Computed values

a fit to the RPA's screening (on r2SCAN's bands) gives AgMgGaSe3 [Cm] a screening parameter of 1.18 Å⁻¹.